{"compound": "H-capped silicon (100)-(2×1) surface, one H on each atom of the dimers", "system": "HfCl4 adsorbed on a full inhibitor layer of butylphosphonic acid (bound by BuPO3H2 + H* → PC4H10O3* + H2; 5.1 per nm²), 10 Pa gas pressure, 1.18 nm² cell", "method": "transition-state theory on optB88-vdW//r²SCAN+rVV10", "remark": "not checked against measurements; with estimated vibrations", "log10 θ_eq of the intact molecule at 250 °C, neglecting reactions": -6.9}
{"compound": "H-terminated Si(001)-(2×1) apart from the reaction site, with one subsurface As atom directly below the reaction site", "system": "reaction Si2H6(g) → SiH3* + SiH3* (dissociative adsorption) at the two atoms of one dimer (bare Si and bare Si), in-plane supercell area 2.36 nm²", "method": "transition-state theory on r²SCAN+rVV10", "remark": "this method missed its lab check on barriers; a lower path may exist", "log rate (base 10, s⁻¹ per free site) with the gas at 1 Torr as the initial state, at 400 °C": -4.4, "log rate (base 10, s⁻¹ per free site) with the gas at 1 Torr as the initial state, at 600 °C": -2.8, "log rate (base 10, s⁻¹ per free site) with the gas at 1 Torr as the initial state, at 800 °C": -1.7, "log rate (base 10, s⁻¹ per free site) with the gas at 1 Torr as the initial state, at 1000 °C": -0.9, "log10(k/s⁻¹) from the adsorbed state at 400 °C": 3.3, "log10(k/s⁻¹) from the adsorbed state at 600 °C": 5.4}